According to binary-encounter-Bethe (BEB) theory on G0W0 levels//ωB97X-D3(BJ), gaseous Hf(OH)4 (name: tetrahydroxohafnium) (remark: not checked against measurements) has an electron-impact ionisation rate coefficient for Maxwellian electrons at kT = 2 eV of 2.1e-16 m³/s, an electron-impact ionisation rate coefficient for Maxwellian electrons at kT = 3 eV of 2e-15 m³/s, an electron-impact ionisation rate coefficient for Maxwellian electrons at kT = 5 eV of 1.4e-14 m³/s and an electron-impact ionisation rate coefficient for Maxwellian electrons at kT = 10 eV of 8e-14 m³/s.
At the binary-encounter-Bethe (BEB) theory on G0W0 levels//ωB97X-D3(BJ) level, gaseous TeHF (name: fluorohydridotellurium) (remark: not checked against measurements) shows an electron-impact ionisation rate coefficient for Maxwellian electrons at kT = 2 eV of 3.3e-16 m³/s, an electron-impact ionisation rate coefficient for Maxwellian electrons at kT = 3 eV of 2.1e-15 m³/s, an electron-impact ionisation rate coefficient for Maxwellian electrons at kT = 5 eV of 1.1e-14 m³/s and an electron-impact ionisation rate coefficient for Maxwellian electrons at kT = 10 eV of 5.1e-14 m³/s.
According to binary-encounter-Bethe (BEB) theory on G0W0 levels//ωB97X-D3(BJ), gaseous InMe2(OAc) (name: (acetato)dimethylindium) (remark: not checked against measurements) has an electron-impact ionisation rate coefficient for Maxwellian electrons at kT = 2 eV of 3.5e-16 m³/s, an electron-impact ionisation rate coefficient for Maxwellian electrons at kT = 3 eV of 3.1e-15 m³/s, an electron-impact ionisation rate coefficient for Maxwellian electrons at kT = 5 eV of 2.2e-14 m³/s and an electron-impact ionisation rate coefficient for Maxwellian electrons at kT = 10 eV of 1.2e-13 m³/s.
At the binary-encounter-Bethe (BEB) theory on G0W0 levels//ωB97X-D3(BJ) level, gaseous GaF(OH)2 (name: fluorodihydroxogallium) (remark: not checked against measurements) shows an electron-impact ionisation rate coefficient for Maxwellian electrons at kT = 2 eV of 5.6e-17 m³/s, an electron-impact ionisation rate coefficient for Maxwellian electrons at kT = 3 eV of 6.9e-16 m³/s, an electron-impact ionisation rate coefficient for Maxwellian electrons at kT = 5 eV of 6.1e-15 m³/s and an electron-impact ionisation rate coefficient for Maxwellian electrons at kT = 10 eV of 4e-14 m³/s.
At the binary-encounter-Bethe (BEB) theory on G0W0 levels//ωB97X-D3(BJ) level, gaseous MnOCl2 (name: dichlorooxomanganese) (remark: not checked against measurements) shows an electron-impact ionisation rate coefficient for Maxwellian electrons at kT = 2 eV of 1.5e-16 m³/s, an electron-impact ionisation rate coefficient for Maxwellian electrons at kT = 3 eV of 1.6e-15 m³/s, an electron-impact ionisation rate coefficient for Maxwellian electrons at kT = 5 eV of 1.2e-14 m³/s and an electron-impact ionisation rate coefficient for Maxwellian electrons at kT = 10 eV of 7e-14 m³/s.
According to binary-encounter-Bethe (BEB) theory on G0W0 levels//ωB97X-D3(BJ), gaseous RhCl (name: rhodium monochloride) (remark: not checked against measurements) has an electron-impact ionisation rate coefficient for Maxwellian electrons at kT = 2 eV of 5.1e-16 m³/s, an electron-impact ionisation rate coefficient for Maxwellian electrons at kT = 3 eV of 3.6e-15 m³/s, an electron-impact ionisation rate coefficient for Maxwellian electrons at kT = 5 eV of 2e-14 m³/s and an electron-impact ionisation rate coefficient for Maxwellian electrons at kT = 10 eV of 8.7e-14 m³/s.
According to binary-encounter-Bethe (BEB) theory on G0W0 levels//ωB97X-D3(BJ), gaseous StBu (name: tert-butanethiyl radical) (remark: not checked against measurements) has an electron-impact ionisation rate coefficient for Maxwellian electrons at kT = 2 eV of 4.3e-16 m³/s, an electron-impact ionisation rate coefficient for Maxwellian electrons at kT = 3 eV of 3.4e-15 m³/s, an electron-impact ionisation rate coefficient for Maxwellian electrons at kT = 5 eV of 2.2e-14 m³/s and an electron-impact ionisation rate coefficient for Maxwellian electrons at kT = 10 eV of 1.1e-13 m³/s.
At the binary-encounter-Bethe (BEB) theory on G0W0 levels//ωB97X-D3(BJ) level, gaseous ReMe4 (name: tetramethylrhenium) (remark: not checked against measurements) shows an electron-impact ionisation rate coefficient for Maxwellian electrons at kT = 2 eV of 1.7e-15 m³/s, an electron-impact ionisation rate coefficient for Maxwellian electrons at kT = 3 eV of 8.7e-15 m³/s, an electron-impact ionisation rate coefficient for Maxwellian electrons at kT = 5 eV of 4.2e-14 m³/s and an electron-impact ionisation rate coefficient for Maxwellian electrons at kT = 10 eV of 1.8e-13 m³/s.
According to binary-encounter-Bethe (BEB) theory on G0W0 levels//ωB97X-D3(BJ), gaseous SnCl(OEt) (name: chloro(ethoxo)tin) (remark: not checked against measurements) has an electron-impact ionisation rate coefficient for Maxwellian electrons at kT = 2 eV of 4e-16 m³/s, an electron-impact ionisation rate coefficient for Maxwellian electrons at kT = 3 eV of 3.4e-15 m³/s, an electron-impact ionisation rate coefficient for Maxwellian electrons at kT = 5 eV of 2.2e-14 m³/s and an electron-impact ionisation rate coefficient for Maxwellian electrons at kT = 10 eV of 1.1e-13 m³/s.
According to binary-encounter-Bethe (BEB) theory on G0W0 levels//ωB97X-D3(BJ), gaseous RuFCl3 (name: trichlorofluororuthenium) (remark: not checked against measurements; a ground state's spin is unsure) has an electron-impact ionisation rate coefficient for Maxwellian electrons at kT = 2 eV of 2.8e-16 m³/s, an electron-impact ionisation rate coefficient for Maxwellian electrons at kT = 3 eV of 2.6e-15 m³/s, an electron-impact ionisation rate coefficient for Maxwellian electrons at kT = 5 eV of 1.9e-14 m³/s and an electron-impact ionisation rate coefficient for Maxwellian electrons at kT = 10 eV of 1.1e-13 m³/s.
At the binary-encounter-Bethe (BEB) theory on G0W0 levels//ωB97X-D3(BJ) level, gaseous 1,2,4,5-C6H2F4 (name: 1,2,4,5-tetrafluorobenzene) (remark: not checked against measurements) shows an electron-impact ionisation rate coefficient for Maxwellian electrons at kT = 2 eV of 2.3e-16 m³/s, an electron-impact ionisation rate coefficient for Maxwellian electrons at kT = 3 eV of 1.9e-15 m³/s, an electron-impact ionisation rate coefficient for Maxwellian electrons at kT = 5 eV of 1.3e-14 m³/s and an electron-impact ionisation rate coefficient for Maxwellian electrons at kT = 10 eV of 8.1e-14 m³/s.
At the binary-encounter-Bethe (BEB) theory on G0W0 levels//ωB97X-D3(BJ) level, gaseous c-C4H6F2 (name: 1,1-difluorocyclobutane) (remark: not checked against measurements) shows an electron-impact ionisation rate coefficient for Maxwellian electrons at kT = 2 eV of 9.4e-17 m³/s, an electron-impact ionisation rate coefficient for Maxwellian electrons at kT = 3 eV of 1.1e-15 m³/s, an electron-impact ionisation rate coefficient for Maxwellian electrons at kT = 5 eV of 9.6e-15 m³/s and an electron-impact ionisation rate coefficient for Maxwellian electrons at kT = 10 eV of 6.3e-14 m³/s.
At the binary-encounter-Bethe (BEB) theory on G0W0 levels//ωB97X-D3(BJ) level, gaseous NBr3 (name: nitrogen tribromide) (remark: not checked against measurements) shows an electron-impact ionisation rate coefficient for Maxwellian electrons at kT = 2 eV of 4.6e-16 m³/s, an electron-impact ionisation rate coefficient for Maxwellian electrons at kT = 3 eV of 3.8e-15 m³/s, an electron-impact ionisation rate coefficient for Maxwellian electrons at kT = 5 eV of 2.4e-14 m³/s and an electron-impact ionisation rate coefficient for Maxwellian electrons at kT = 10 eV of 1.1e-13 m³/s.
At the binary-encounter-Bethe (BEB) theory on G0W0 levels//ωB97X-D3(BJ) level, gaseous YH3 (name: yttrium trihydride) (remark: not checked against measurements) shows an electron-impact ionisation rate coefficient for Maxwellian electrons at kT = 2 eV of 5.2e-16 m³/s, an electron-impact ionisation rate coefficient for Maxwellian electrons at kT = 3 eV of 3.5e-15 m³/s, an electron-impact ionisation rate coefficient for Maxwellian electrons at kT = 5 eV of 1.8e-14 m³/s and an electron-impact ionisation rate coefficient for Maxwellian electrons at kT = 10 eV of 7.1e-14 m³/s.
At the binary-encounter-Bethe (BEB) theory on G0W0 levels//ωB97X-D3(BJ) level, gaseous Mo(O)H (name: hydridooxomolybdenum) (remark: not checked against measurements) shows an electron-impact ionisation rate coefficient for Maxwellian electrons at kT = 2 eV of 4e-16 m³/s, an electron-impact ionisation rate coefficient for Maxwellian electrons at kT = 3 eV of 2.6e-15 m³/s, an electron-impact ionisation rate coefficient for Maxwellian electrons at kT = 5 eV of 1.4e-14 m³/s and an electron-impact ionisation rate coefficient for Maxwellian electrons at kT = 10 eV of 6.1e-14 m³/s.
According to binary-encounter-Bethe (BEB) theory on G0W0 levels//ωB97X-D3(BJ), gaseous Hdmpd (name: 2,4-dimethyl-1,3-pentadiene) (remark: not checked against measurements) has an electron-impact ionisation rate coefficient for Maxwellian electrons at kT = 2 eV of 5.4e-16 m³/s, an electron-impact ionisation rate coefficient for Maxwellian electrons at kT = 3 eV of 4.1e-15 m³/s, an electron-impact ionisation rate coefficient for Maxwellian electrons at kT = 5 eV of 2.6e-14 m³/s and an electron-impact ionisation rate coefficient for Maxwellian electrons at kT = 10 eV of 1.3e-13 m³/s.
According to binary-encounter-Bethe (BEB) theory on G0W0 levels//ωB97X-D3(BJ), gaseous BI (name: boron monoiodide) (remark: not checked against measurements) has an electron-impact ionisation rate coefficient for Maxwellian electrons at kT = 2 eV of 3.5e-16 m³/s, an electron-impact ionisation rate coefficient for Maxwellian electrons at kT = 3 eV of 2.6e-15 m³/s, an electron-impact ionisation rate coefficient for Maxwellian electrons at kT = 5 eV of 1.5e-14 m³/s and an electron-impact ionisation rate coefficient for Maxwellian electrons at kT = 10 eV of 6.6e-14 m³/s.
According to binary-encounter-Bethe (BEB) theory on G0W0 levels//ωB97X-D3(BJ), gaseous AlCl3(AsH3) (name: (arsine)trichloroaluminium) (remark: not checked against measurements) has an electron-impact ionisation rate coefficient for Maxwellian electrons at kT = 2 eV of 3.5e-16 m³/s, an electron-impact ionisation rate coefficient for Maxwellian electrons at kT = 3 eV of 3.4e-15 m³/s, an electron-impact ionisation rate coefficient for Maxwellian electrons at kT = 5 eV of 2.5e-14 m³/s and an electron-impact ionisation rate coefficient for Maxwellian electrons at kT = 10 eV of 1.3e-13 m³/s.
According to binary-encounter-Bethe (BEB) theory on Hartree-Fock orbitals with an ωB97M-V threshold, gaseous Zr(NMe2)3(O2CH) (name: tris(dimethylamido)(formato)zirconium) (remark: not checked against measurements) has an electron-impact ionisation rate coefficient for Maxwellian electrons at kT = 2 eV of 9.3e-16 m³/s, an electron-impact ionisation rate coefficient for Maxwellian electrons at kT = 3 eV of 6.3e-15 m³/s, an electron-impact ionisation rate coefficient for Maxwellian electrons at kT = 5 eV of 3.9e-14 m³/s and an electron-impact ionisation rate coefficient for Maxwellian electrons at kT = 10 eV of 2e-13 m³/s.
According to binary-encounter-Bethe (BEB) theory on G0W0 levels//ωB97X-D3(BJ), gaseous Ru(C2H4)(CO)2 (name: dicarbonyl(ethylene)ruthenium) (remark: not checked against measurements) has an electron-impact ionisation rate coefficient for Maxwellian electrons at kT = 2 eV of 8.9e-16 m³/s, an electron-impact ionisation rate coefficient for Maxwellian electrons at kT = 3 eV of 5.5e-15 m³/s, an electron-impact ionisation rate coefficient for Maxwellian electrons at kT = 5 eV of 2.9e-14 m³/s and an electron-impact ionisation rate coefficient for Maxwellian electrons at kT = 10 eV of 1.4e-13 m³/s.
At the binary-encounter-Bethe (BEB) theory on G0W0 levels//ωB97X-D3(BJ) level, gaseous AsClBr (name: bromochloroarsenic) (remark: not checked against measurements) shows an electron-impact ionisation rate coefficient for Maxwellian electrons at kT = 2 eV of 4.3e-16 m³/s, an electron-impact ionisation rate coefficient for Maxwellian electrons at kT = 3 eV of 3.3e-15 m³/s, an electron-impact ionisation rate coefficient for Maxwellian electrons at kT = 5 eV of 2e-14 m³/s and an electron-impact ionisation rate coefficient for Maxwellian electrons at kT = 10 eV of 9.5e-14 m³/s.
At the binary-encounter-Bethe (BEB) theory on G0W0 levels//ωB97X-D3(BJ) level, gaseous LaF3 (name: lanthanum trifluoride) (remark: not checked against measurements) shows an electron-impact ionisation rate coefficient for Maxwellian electrons at kT = 2 eV of 6.2e-17 m³/s, an electron-impact ionisation rate coefficient for Maxwellian electrons at kT = 3 eV of 7.8e-16 m³/s, an electron-impact ionisation rate coefficient for Maxwellian electrons at kT = 5 eV of 6.8e-15 m³/s and an electron-impact ionisation rate coefficient for Maxwellian electrons at kT = 10 eV of 4.4e-14 m³/s.
At the binary-encounter-Bethe (BEB) theory on G0W0 levels//ωB97X-D3(BJ) level, gaseous GeMe(vinyl) (name: methyl(vinyl)germanium) (remark: not checked against measurements) shows an electron-impact ionisation rate coefficient for Maxwellian electrons at kT = 2 eV of 6.5e-16 m³/s, an electron-impact ionisation rate coefficient for Maxwellian electrons at kT = 3 eV of 4.2e-15 m³/s, an electron-impact ionisation rate coefficient for Maxwellian electrons at kT = 5 eV of 2.3e-14 m³/s and an electron-impact ionisation rate coefficient for Maxwellian electrons at kT = 10 eV of 1e-13 m³/s.
At the binary-encounter-Bethe (BEB) theory on G0W0 levels//ωB97X-D3(BJ) level, gaseous PI (name: phosphorus monoiodide) (remark: not checked against measurements) shows an electron-impact ionisation rate coefficient for Maxwellian electrons at kT = 2 eV of 5.6e-16 m³/s, an electron-impact ionisation rate coefficient for Maxwellian electrons at kT = 3 eV of 3.9e-15 m³/s, an electron-impact ionisation rate coefficient for Maxwellian electrons at kT = 5 eV of 2.1e-14 m³/s and an electron-impact ionisation rate coefficient for Maxwellian electrons at kT = 10 eV of 8.8e-14 m³/s.
According to binary-encounter-Bethe (BEB) theory on G0W0 levels//ωB97X-D3(BJ), gaseous Fe(C2H4)(CO)3 (name: tricarbonyl(ethylene)iron) (remark: not checked against measurements; a ground state's spin is unsure) has an electron-impact ionisation rate coefficient for Maxwellian electrons at kT = 2 eV of 7.2e-16 m³/s, an electron-impact ionisation rate coefficient for Maxwellian electrons at kT = 3 eV of 4.2e-15 m³/s, an electron-impact ionisation rate coefficient for Maxwellian electrons at kT = 5 eV of 2.4e-14 m³/s and an electron-impact ionisation rate coefficient for Maxwellian electrons at kT = 10 eV of 1.2e-13 m³/s.
According to binary-encounter-Bethe (BEB) theory on G0W0 levels//ωB97X-D3(BJ), gaseous AsH(NHMe)2 (name: bis(methylamino)arsine) (remark: not checked against measurements) has an electron-impact ionisation rate coefficient for Maxwellian electrons at kT = 2 eV of 5.6e-16 m³/s, an electron-impact ionisation rate coefficient for Maxwellian electrons at kT = 3 eV of 4e-15 m³/s, an electron-impact ionisation rate coefficient for Maxwellian electrons at kT = 5 eV of 2.4e-14 m³/s and an electron-impact ionisation rate coefficient for Maxwellian electrons at kT = 10 eV of 1.2e-13 m³/s.
At the binary-encounter-Bethe (BEB) theory on G0W0 levels//ωB97X-D3(BJ) level, gaseous Pt(O2CH)2 (name: bis(formato)platinum) (remark: not checked against measurements) shows an electron-impact ionisation rate coefficient for Maxwellian electrons at kT = 2 eV of 4e-16 m³/s, an electron-impact ionisation rate coefficient for Maxwellian electrons at kT = 3 eV of 3.2e-15 m³/s, an electron-impact ionisation rate coefficient for Maxwellian electrons at kT = 5 eV of 2e-14 m³/s and an electron-impact ionisation rate coefficient for Maxwellian electrons at kT = 10 eV of 1.1e-13 m³/s.
According to binary-encounter-Bethe (BEB) theory on Hartree-Fock orbitals with an ωB97M-V threshold, gaseous MnCp(C2Me2)(CO) (name: (2-butyne)(carbonyl)(cyclopentadienyl)manganese) (remark: not checked against measurements; a ground state's spin is unsure) has an electron-impact ionisation rate coefficient for Maxwellian electrons at kT = 2 eV of 1.4e-15 m³/s, an electron-impact ionisation rate coefficient for Maxwellian electrons at kT = 3 eV of 7.6e-15 m³/s, an electron-impact ionisation rate coefficient for Maxwellian electrons at kT = 5 eV of 3.8e-14 m³/s and an electron-impact ionisation rate coefficient for Maxwellian electrons at kT = 10 eV of 1.8e-13 m³/s.
At the binary-encounter-Bethe (BEB) theory on Hartree-Fock orbitals with an ωB97M-V threshold level, gaseous NbO2Cl (name: chlorodioxoniobium) (remark: not checked against measurements) shows an electron-impact ionisation rate coefficient for Maxwellian electrons at kT = 2 eV of 1.1e-16 m³/s, an electron-impact ionisation rate coefficient for Maxwellian electrons at kT = 3 eV of 1.2e-15 m³/s and an electron-impact ionisation rate coefficient for Maxwellian electrons at kT = 5 eV of 9.6e-15 m³/s.
At the binary-encounter-Bethe (BEB) theory on Hartree-Fock orbitals with an ωB97M-V threshold level, gaseous pyrimidine (remark: not checked against measurements) shows an electron-impact ionisation rate coefficient for Maxwellian electrons at kT = 2 eV of 2.5e-16 m³/s.
At the binary-encounter-Bethe (BEB) theory on Hartree-Fock orbitals with an ωB97M-V threshold level, gaseous ScCl2(OSiMe3) (name: dichloro(trimethylsiloxo)scandium) (remark: not checked against measurements) shows an electron-impact ionisation rate coefficient for Maxwellian electrons at kT = 2 eV of 3.6e-16 m³/s, an electron-impact ionisation rate coefficient for Maxwellian electrons at kT = 3 eV of 3.5e-15 m³/s, an electron-impact ionisation rate coefficient for Maxwellian electrons at kT = 5 eV of 2.6e-14 m³/s and an electron-impact ionisation rate coefficient for Maxwellian electrons at kT = 10 eV of 1.5e-13 m³/s.
According to binary-encounter-Bethe (BEB) theory on Hartree-Fock orbitals with an ωB97M-V threshold, gaseous RuCp(allyl)(CO) (name: (allyl)(carbonyl)(cyclopentadienyl)ruthenium) (remark: not checked against measurements) has an electron-impact ionisation rate coefficient for Maxwellian electrons at kT = 2 eV of 1.4e-15 m³/s, an electron-impact ionisation rate coefficient for Maxwellian electrons at kT = 3 eV of 8.4e-15 m³/s, an electron-impact ionisation rate coefficient for Maxwellian electrons at kT = 5 eV of 4.3e-14 m³/s and an electron-impact ionisation rate coefficient for Maxwellian electrons at kT = 10 eV of 2e-13 m³/s.